Calculated properties

Task: estimate the r²SCAN result for MoZnAl2 in I4/mmm.
Answer: lowest plasma frequency ωp along any direction 2.02 eV, largest principal plasma frequency 2.07 eV, intraband plasma frequency for a-axis polarisation 2.07 eV, ωp,b 2.07 eV, plasma frequency ωp along c 2.02 eV and rms Fermi velocity 5.82 10⁵ m/s

Task: estimate the r²SCAN result for hexagonal V₂Ti₃Ge₃ in P6₃/mcm, No. 193.
Answer: lowest plasma frequency ωp along any direction 1.44 eV, largest principal plasma frequency 2.47 eV, intraband plasma frequency for a-axis polarisation 1.44 eV, ωp,b 1.44 eV, plasma frequency ωp along c 2.47 eV and rms Fermi velocity 2.19 10⁵ m/s

Q: What does r²SCAN give for ScTiN2 in R-3m?
A: The lowest plasma frequency ωp along any direction is 5.59 eV, the largest principal plasma frequency is 5.74 eV, the intraband plasma frequency for a-axis polarisation is 5.74 eV, the ωp,b is 5.74 eV, the plasma frequency ωp along c is 5.59 eV and the rms Fermi velocity is 6.23 10⁵ m/s.